First-principles data

With HSE, we obtain for C_Ge-S_Ge in diamond-cubic germanium [Fd-3m] (at the measured lattice, charge +1, spin 1/2, about C3v symmetry, nucleus: Ge with 1 C at 2.00 Å and 3 Ge at 2.46 to 2.50 Å, 2.0 Å from the atom with the most spin, mean of 3 alike) (remark: the isotropic part lacks core polarization) a smallest-magnitude principal value of the ⁷³Ge hyperfine tensor of 11.4 MHz, a ⁷³Ge hyperfine principal value A2 (ordered by magnitude) of 12.9 MHz and a ⁷³Ge principal hyperfine coupling constant (largest in magnitude) of 13.2 MHz.
With HSE, we obtain for a Cd_Ge center in rutile germanium dioxide (charge -1, spin 1/2, about D2h symmetry, nucleus: Ge with 6 O at 1.83 to 1.93 Å, 2.92 Å from the atom with the most spin, mean of 2 alike) (remark: the isotropic part lacks core polarization) a smallest-magnitude principal value of the ⁷³Ge hyperfine tensor of 10.8 MHz, a ⁷³Ge hyperfine principal value A2 (ordered by magnitude) of 11.1 MHz and a ⁷³Ge principal hyperfine coupling constant (largest in magnitude) of 11.2 MHz.